Computed values

formula & space group & case & method & remark & result \\
\hline
dimolybdenum carbide & Pbcn & N interstitial migration, kick-out configuration with N in place of C at the energy minimum, transport along the fastest axis [001], NH$_3$/H$_2$ atmosphere with 1 bar of each gas, hypothetical dilute solution with no compound forming & r2SCAN+rVV10 + harmonic transition-state theory on rescaled r2SCAN geometries and vibrations & not checked against measurements; the lowest interstitial has a host atom off its site, which may take a high barrier to reach; in the undisturbed crystal it would dissolve less, bind to vacancies more strongly and perhaps move faster; one saddle of the network is mostly a move of host atoms, with an assumed prefactor; reaching this path from the most stable site may cost more & log₁₀ of the permeability Φ (atoms m⁻¹ s⁻¹) at 100 °C -13.0; log₁₀ of the permeability Φ (atoms m⁻¹ s⁻¹) at 400 °C 3.3; log₁₀ of the permeability Φ (atoms m⁻¹ s⁻¹) at 800 °C 11.1 \\
water-induced Si–O bond rupture in a low-κ organosilicate modeled as a Si(CH$_3$)(OH)$_2$-OSiH$_3$ cluster in aqueous solution & - & pure water, 6 explicit water molecules added, via the associative pathway & ωB97M-V/C-PCM//B3LYP-D4 & this method missed its lab check; the change with temperature is unreliable & log10(k$_{Eyring}$/s⁻¹) per bond at 80 °C in pure water -4.4; log10(k$_{Eyring}$/s⁻¹) per bond at 160 °C in pure water -3.3 \\
cadmium selenide & P6$_3$mc & Cl substituting for Se at the I2 intrinsic stacking fault on (0001), net charge +1 e & r2SCAN (VASP) & not checked against measurements; uncertain by about 0.01 eV from the potential step across the fault & dopant segregation energy at the site closest to the fault plane, taken from the side of the polar fault with the lower dopant energy, negative values meaning segregation is favored 0.031 eV; minimum segregation energy over sites near the planar fault, for the side of the polar fault on which the defect has the lower energy, negative if bound to the fault 0.003 eV \\
OsAl & Pm-3m & Fe on Al's site & optB86b-vdW on r2SCAN geometries & not checked against measurements & dissolution energy of Fe with elemental bulk Fe and Al as reference states 0.97 eV \\
SiO$_2$ on Si$_{0.75}$Ge$_{0.25}$(110) coherently strained to Si & - & Si dangling bond (backed by three Si, a centre of the Pb family) near the interface, 0.9 Å into the Si0.75Ge0.25 from interface 1, total charge 0, reaction: Si• + NH3 → Si-NH2 + H & r²SCAN & one path at one site in one model; the bonds that change differ from those named; the released atom ends up bonded, not free; the products have a lower arrangement; not checked against measurements & energy of the final state with respect to the neutral dangling bond plus free NH$_3$ 0.52 eV \\
wurtzite aluminum nitride & P6$_3$mc & Hf–Zr complex (Hf$_{Al}$–Zr$_{Al}$), charge +1, spin 1/2, about C1 symmetry, nucleus: Hf with 4 N at 2.03 to 2.08 Å, part of the defect, 3.05 Å from the atom with the most spin & DD-PBE0 on HSE06 geometries & - & net unpaired spin inside the atomic Voronoi polyhedron 0.258 electrons \\
gallium aluminum phosphide Ga$_3$AlP$_4$ & P$\bar{4}$3m & Au replacing Al (Au$_{Al}$), ordered alloy & r²SCAN & this charge state isn't settled & nearest-neighbour distance d$_{NN}$ of Au (neighbour: P), charge +1 2.36 Å; off-center distance of the Au dopant, charge state +1 0.16 Å; nearest-neighbour distance d$_{NN}$ of Au (neighbour: P), charge 0 2.38 Å; off-center distance of the Au dopant, charge state 0 0.14 Å \\
FE Hf$_{0.5}$Zr$_{0.5}$O$_2$(001) (Pca2_1) between Si-terminated CoSi$_2$(001) plates with no voltage across them & - & 8 cation planes thick, ordered alloy, fluorite-type CoSi2 strained to fit the film, abrupt single-domain model, polarization counted from cubic fluorite, with 1/2 F added for each outermost cation at its top interface, at the top electrode & r2SCAN+rVV10 & this method missed its lab check; the electrode is strained by up to 5.1%; an electrode reconstructed; includes any change in the interface's bonding & change in electron barrier height on polarisation reversal (pointing away from the electrode minus towards it) 0.03 eV; screening length λ$_{eff}$ 0.003 Å \\